{"compound": "amorphous InGaZnO4", "system": "O atom (bonded to 3 In and 1 Zn; 2.75 Å from the defect) at interstitial H (charge -1; as H on metal; nearest metals Zn at 1.8 Å, Ga at 1.8 Å, In at 2.1 Å, In at 2.7 Å and Zn at 3.1 Å)", "method": "DFT-r2SCAN", "remark": "such values missed their lab check; a learned potential made the glass; usually not the lowest form at this charge; the sign means little, as η is near 1", "quadrupole coupling C_Q of ¹⁷O [MHz]": -1.69, "field-gradient asymmetry η": 0.92}